{"formula": "AlBN2", "sg": "P3m1", "case": "Si substituting for B, 1 in 9", "xc": "r2SCAN", "net spin moment of the cell [μB]": 0.999, "largest spin moment on one atom [μB]": 0.095}
{"formula": "PbCdSn₂S₄", "sg": "Pm", "xc": "GLLB-SC", "calculated band gap [eV]": 0.43}